First-principles data

- acetone adsorbed on bare Co(0001), coverage 1.19 per nm², intact: r2SCAN+rVV10 d_min(O_ads-Co_surf) 2.02 angstrom, d_min(C_ads-Co_surf) 2.02 angstrom, largest adsorption-induced change in C-O bond length 0.162 angstrom